Simulation summary

When NaTlO2 (R-3m) is calculated with GGA-PBE, the density is 7.65 g/cm3, the energy relative to the most stable decomposition products is -126 meV atom⁻¹ and the cohesive energy Ec is 3.38 eV atom⁻¹.
We ran r²SCAN on Pt6Sn2Si (P-62m) and found that its density is 16.06 g/cm3, its energy relative to the most stable decomposition products is 107 meV atom⁻¹, its cohesive energy Ec is 5.50 eV atom⁻¹ and its N(EF) is 0.19 per eV per atom.
When anticotunnite Rb₂S is calculated with r²SCAN+rVV10, the density is 3.30 g/cm3, the energy relative to the most stable decomposition products is -424 meV atom⁻¹ and the cohesive energy Ec is 2.81 eV atom⁻¹. Experiment gives Rb2S (C1, Fm-3m) a density of 2.912 g/cm³. Experiment gives Rb2S (Fm-3m) a cohesive energy of 2.75 eV per atom (heats of formation).
We ran r²SCAN on Gd2MgHg (Fm-3m) and found that its density is 8.39 g/cm3, its energy relative to the most stable decomposition products is 52 meV atom⁻¹, its cohesive energy Ec is 2.85 eV atom⁻¹ and its N(EF) is 0.64 per eV per atom.